{"formula": "(010) monoclinic CoFe3Mn surface", "sg": "Cm, no. 8", "case": "slab thickness = 3.9 Å", "xc": "HSE06", "density of states within about 0.2 eV of the Fermi level [states/eV per atom]": 0.346, "spin polarisation near the Fermi level [%]": -40.73, "largest spin moment on one atom [μB]": 3.918}
{"formula": "YLaMg", "case": "thin (100)-oriented layer, film thickness ~8 Å", "xc": "rVV10", "density of states within about 0.2 eV of the Fermi level [states/eV per atom]": 1.407}
{"formula": "CaIr2Sn2", "sg": "P4/nmm", "xc": "HISS+SOC", "density of states within about 0.2 eV of the Fermi level [states/eV per atom]": 0.342}
{"formula": "monoclinic V2Se3", "sg": "C2/m, no. 12", "case": "two-dimensional crystal, thickness of 2 layers", "xc": "r2SCAN+D3(BJ)", "remark": "doubtful: the average over energy may be far from the value at the Fermi level itself, and can even change the other way", "density of states within about 0.2 eV of the Fermi level [states/eV per atom]": 0.386}
{"formula": "cubic ZnAuPd2", "sg": "Fm-3m, no. 225", "xc": "r2SCAN+SOC", "density of states within about 0.2 eV of the Fermi level [states/eV per atom]": 0.252, "mean Fermi velocity [10⁵ m/s]": 7.802}
{"formula": "(110) cubic SnCoRuMn surface", "sg": "F-43m, no. 216", "case": "slab thickness = 8.6 Å", "xc": "N12", "density of states within about 0.2 eV of the Fermi level [states/eV per atom]": 1.012, "spin polarisation near the Fermi level [%]": 31.17, "largest spin moment on one atom [μB]": 3.198}
{"formula": "tetragonal AuNiTaTi", "sg": "P4mm, no. 99", "xc": "HISS", "density of states within about 0.2 eV of the Fermi level [states/eV per atom]": 0.358, "mean Fermi velocity [10⁵ m/s]": 5.935}
{"formula": "(101) tetragonal Zn3TiZr2 surface", "sg": "P4/mmm, no. 123", "case": "slab thickness = 9.2 Å", "xc": "vdW-DF3-opt1", "density of states within about 0.2 eV of the Fermi level [states/eV per atom]": 1.105}
{"formula": "MoNb4", "case": "thin (110)-oriented layer, ≈10-Å-thick layer, film plane {310} in the underlying cubic frame", "xc": "HSE06", "density of states within about 0.2 eV of the Fermi level [states/eV per atom]": 0.777}
{"formula": "(0001) hexagonal Nb3Se4 surface", "sg": "P63/m, no. 176", "case": "slab thickness = 3.4 Å", "xc": "PBEsol", "density of states within about 0.2 eV of the Fermi level [states/eV per atom]": 0.927}
{"formula": "(001) monoclinic In3Au4Pd2 surface", "sg": "C2/c, no. 15", "case": "slab thickness = 5.1 Å", "xc": "PBEsol", "remark": "doubtful", "density of states within about 0.2 eV of the Fermi level [states/eV per atom]": 0.497}
{"formula": "NbNi2Al", "sg": "P4/mmm", "case": "(110) surface, 17.6 Å film", "xc": "optB88-vdW", "density of states within about 0.2 eV of the Fermi level [states/eV per atom]": 0.670}
{"formula": "(010) monoclinic Cu3Co3Ta2 surface", "sg": "Cm, no. 8", "case": "slab thickness = 5.4 Å", "xc": "HISS", "density of states within about 0.2 eV of the Fermi level [states/eV per atom]": 0.370}
{"formula": "(001) tetragonal CaSr8 surface", "sg": "I4/mmm, no. 139", "case": "slab thickness = 8.8 Å", "xc": "HISS", "density of states within about 0.2 eV of the Fermi level [states/eV per atom]": 1.080}
{"formula": "(110) cubic AlPdPtMg surface", "sg": "F-43m, no. 216", "case": "slab thickness = 13.1 Å", "xc": "r2SCAN", "density of states within about 0.2 eV of the Fermi level [states/eV per atom]": 0.403}
{"formula": "(100) orthorhombic SnPtTe surface", "sg": "Pca21, no. 29", "case": "slab thickness = 9.7 Å", "xc": "optB88-vdW", "density of states within about 0.2 eV of the Fermi level [states/eV per atom]": 0.368}